DFT results

Compound; Space group; Functional; Result
InCdPS; R3m; r2SCAN+rVV10; "percent a-axis strain at 1% volumetric strain 0.34; per cent change in c-axis length for a unit-cell volume change of 1 per cent 0.33"
GaCr2C; P63/mmc; r2SCAN meta-GGA; "percent a-axis strain at 1% volumetric strain 0.33; per cent change in c-axis length for a unit-cell volume change of 1 per cent 0.35"
ZrYSb; I4/mmm; r2SCAN+rVV10; "percent a-axis strain at 1% volumetric strain 0.34; per cent change in c-axis length for a unit-cell volume change of 1 per cent 0.31"
C16 NiZr2; I4/mcm; r2SCAN meta-GGA; "percent a-axis strain at 1% volumetric strain 0.26; per cent change in c-axis length for a unit-cell volume change of 1 per cent 0.48"
perovskite RuYO3; -; r2SCAN meta-GGA; "percent a-axis strain at 1% volumetric strain 0.09; Δb/b (%) per 1% ΔV/V 0.39; per cent change in c-axis length for a unit-cell volume change of 1 per cent 0.52"
La5Ge2C2; Pbam; r2SCAN meta-GGA; "percent a-axis strain at 1% volumetric strain 0.47; Δb/b (%) per 1% ΔV/V 0.34; per cent change in c-axis length for a unit-cell volume change of 1 per cent 0.19"
Nb3TiLaBa4O15; P3m1; r2SCAN meta-GGA; "percent a-axis strain at 1% volumetric strain 0.27; per cent change in c-axis length for a unit-cell volume change of 1 per cent 0.45"
Cu2Sb-type AlMnGe; P4/nmm; r2SCAN meta-GGA; "percent a-axis strain at 1% volumetric strain 0.38; per cent change in c-axis length for a unit-cell volume change of 1 per cent 0.25"
Sn2OF2; C2/m; r2SCAN+rVV10; "percent a-axis strain at 1% volumetric strain 0.26; Δb/b (%) per 1% ΔV/V 0.53; per cent change in c-axis length for a unit-cell volume change of 1 per cent 0.18"
Be2Si2As3P; C2; r2SCAN meta-GGA; "percent a-axis strain at 1% volumetric strain 0.33; Δb/b (%) per 1% ΔV/V 0.33; per cent change in c-axis length for a unit-cell volume change of 1 per cent 0.34"
alpha-SnS; Pnma; r2SCAN+rVV10; "percent a-axis strain at 1% volumetric strain 0.36; Δb/b (%) per 1% ΔV/V 0.04; per cent change in c-axis length for a unit-cell volume change of 1 per cent 0.59"
HfC2N4; Pbcn; r2SCAN meta-GGA; "percent a-axis strain at 1% volumetric strain -0.73; Δb/b (%) per 1% ΔV/V 1.25; per cent change in c-axis length for a unit-cell volume change of 1 per cent 0.48"
chalcopyrite-type BeSiP2; -; r2SCAN meta-GGA; "percent a-axis strain at 1% volumetric strain 0.34; per cent change in c-axis length for a unit-cell volume change of 1 per cent 0.31"
ZrS; P4/nmm; r2SCAN meta-GGA; "percent a-axis strain at 1% volumetric strain 0.25; per cent change in c-axis length for a unit-cell volume change of 1 per cent 0.51"
Ba3SnO5; I4/mcm; r2SCAN meta-GGA; "percent a-axis strain at 1% volumetric strain 0.41; per cent change in c-axis length for a unit-cell volume change of 1 per cent 0.18"
scheelite-type MoCaO4; -; r2SCAN meta-GGA; "percent a-axis strain at 1% volumetric strain 0.30; per cent change in c-axis length for a unit-cell volume change of 1 per cent 0.41"